DFT results

We ran rev-vdW-DF2 on ordered Cd$_{0.5}$Zn$_{0.5}$S$_{0.5}$Se$_{0.5}$ (space group P$\bar{6}$m2, no. 187) and found that its volume is 26.2 Å³/atom.
We ran DFT (PBE) on CdMnO$_2$ (space group R3m, no. 160) (remark: not the ground state) and found that its net magnetic moment is 1.22 μB/atom.
We ran SevenNet-l3i5+D3(BJ) (machine-learned potential) on ordered Sc$_{0.5}$In$_{0.5}$N (space group Imma, no. 74) and found that its transverse speed of sound in a polycrystal is 3.837 km/s and its elastic Debye temperature is 555.7 K.
We ran DFT (PBE) on NaYF$_4$ (space group R$\bar{3}$m, no. 166) (in the unit cell of NaScF$_4$) and found that its computed smallest direct gap is 7.337 eV.
We ran r2SCAN+D3(BJ) on InSbSe$_3$ (space group R3m, no. 160) (+1.5% (0001) biaxial strain) and found that its lattice constant a is 4.061 Å, its lattice constant c is 27.97 Å, its density is 5.905 g/cm³, its mean distance to the nearest neighbour is 2.770 Å, its shortest distance from In to its first shell of neighbours is 2.680 Å and its longest distance from In to its first shell of neighbours is 2.930 Å. Experiment gives unstrained InSbSe3 (α, orthorhombic) a density of 6.16 g/cm³.
We ran DFT-LDA on ordered Si$_{0.5}$Ge$_{0.25}$Sn$_{0.25}$ (space group P3m1, no. 156) and found that its density of states within about 0.2 eV of the Fermi level is 0.069 states/eV per atom.
We ran TPSS on Sr$_3$Zr$_2$SnO$_9$ (space group P4/mmm, no. 123) and found that its hole mass (harmonic mean over directions) is 1.349 m_e.
We ran r2SCAN+D3(BJ) on Sn$_3$S$_2$Se$_4$ (space group P3m1, no. 156) (under uniaxial strain of +0.75% in the [1$\bar{1}$00] direction) and found that its lattice constant a is 3.790 Å, its lattice constant c is 18.34 Å, its density is 5.380 g/cm³, its mean distance to the nearest neighbour is 2.655 Å, its shortest distance from Sn to its first shell of neighbours is 2.606 Å and its longest distance from Sn to its first shell of neighbours is 2.708 Å.
We ran DFT-LDA on Mg$_4$NSbCl$_2$ (space group I$\bar{4}$m2, no. 119) and found that its computed smallest direct gap is 0.541 eV.
We ran SevenNet-0 (machine-learned potential) on ordered Hf$_{0.5}$Ti$_{0.5}$O$_2$ (space group P$\bar{4}$m2, no. 115) (remark: without LO-TO splitting) and found that its highest zone-center phonon frequency is 664 cm-1.
We ran DFT (PBE) on cubic KMnF$_3$ (in the unit cell of RbMnF$_3$) and found that its net magnetic moment is 0.00 μB/atom.
We ran PET-OMat-S (machine-learned potential) on Sc2Sb2S3Te3 (space group Cm) and found that its lowest optical phonon at the zone centre (negative if imaginary) is 41.37 cm⁻¹.
We ran PET-MAD-S 1.6 (machine-learned potential) on SiGe7 (space group Amm2) (+2% uniaxial strain along [010]) and found that its lowest optical phonon at the zone centre (negative if imaginary) is 61.54 cm⁻¹.
We ran HSE06@PBE on ordered HfGe$_{0.5}$Si$_{0.5}$O$_4$ (space group Pmmm, no. 47) and found that its computed band gap is 3.43 eV.
When tetragonal WSi$_2$ is calculated with optB88-vdW, the density of states within about 0.2 eV of the Fermi level is 0.092 states/eV per atom.
We ran DFT (PBEsol) on ordered AlAs$_{0.75}$P$_{0.25}$ (space group P3m1, no. 156) and found that its volume is 22.3 Å³/atom.
We ran SevenNet-l3i5 (machine-learned potential) on ordered In$_{0.5}$Ga$_{0.5}$N (space group Cm, no. 8) (under uniaxial strain of +0.5% in the [001] direction) and found that its energy relative to the unstrained cell is 0.179 meV/atom and its uniaxial stress, positive in tension is 0.828 GPa.
We ran PBE+D3(BJ) on α-LiAlO$_2$ (+2% biaxial strain in (0001), no Poisson relaxation) (remark: without LO-TO splitting) and found that its highest zone-center phonon frequency is 693 cm-1.
We ran PBE+U on Li$_2$BiNbO$_6$ (space group R3, no. 146) and found that its computed band gap is 1.41 eV.
We ran DFT (r2SCAN) on Pb3Se2Te (space group I4/mmm) (remark: doubtful: it includes the strain energy of another functional's geometry) and found that its formation energy is -0.59 eV/atom.
When Be$_2$NiZnAl$_2$ (space group Pm, no. 6) is calculated with MACE-MPA-0 (machine-learned potential), the volume is 13.2 Å³/atom.
When C$_7$Si$_5$ (space group C2, no. 5) is calculated with DFT (PBEsol), the volume is 9.7 Å³/atom.
When Ba2AsTaO6 (space group Fm-3m) is calculated with HSEsol, the computed band gap is 3.24 eV.
We ran AM05 on pyrite-type PdS2 (space group Pa-3) (remark: doubtful: it includes the strain energy of another functional's geometry) and found that its formation energy is -0.19 eV/atom. As measured, PdS2 (Pbca) has a formation enthalpy of -18.7 kcal/mol, or -0.27 eV/atom (298 K).